First-principles data

polar orthorhombic (Pca21) Hf0.5Zr0.5O2 with La on 6.25% of the cation sites and Ta on 6.25% of the cation sites, (001) film at -2% biaxial strain, one quasi-random Hf14Zr14La2Ta2O64 cell, uniform polarization reversal through the tetragonal structure | r2SCAN meta-GGA (remark: not checked against measurements) | energy barrier for polarization reversal: 41.5 meV per formula unit | energy difference between the reversed and initial states at fixed dopant positions: -8.3 meV per formula unit | c-axis spontaneous polarization, half the polarization change on switching: 55.3 μC cm⁻²
sapphire (alumina), hafnium–hafnium defect pair (HfAl–HfAl), charge +1, spin 1/2, about D3 symmetry, nucleus: O with 3 Al at 1.85 to 2.00 Å and 1 Hf at 2.01 Å, 2.01 Å from the atom with the most spin, mean of 6 alike | PBEsol on HSE06 geometries (remark: the sign means little, as η is near 1) | ¹⁷O quadrupole coupling constant: 2.29 MHz